Task: estimate the r2SCAN+rVV10 shifted to the HSE06 gap result for C₁₄H₁₃CuN₅O₂ in P1̄.
Answer: onset of direct absorption at 1 per μm 2.92 eV, calculated onset above band gap 0.16 eV, onset of direct absorption at 10 per μm 3.77 eV, direct absorption at 589 nm 0.00 per μm and efficiency of an ideal solar cell 0.5 μm thick by direct absorption 2.4 %

Q: What does r2SCAN+rVV10 shifted to the HSE06 gap give for C₁₆H₁₈Cu₃N₂O₁₈P₄ in P1̄?
A: The onset of direct absorption at 1 per μm is 4.20 eV, the calculated onset above band gap is 0.15 eV, the onset of direct absorption at 10 per μm is 4.26 eV, the direct absorption at 589 nm is 0.00 per μm and the efficiency of an ideal solar cell 0.5 μm thick by direct absorption is 0.0 %.